Calculated properties

Calculations on InAl5Sb6 [Pm] (under biaxial strain of +0.5% in the (001) plane) with HSE06@PBE yield a calculated Eg^dir of 1.738 eV.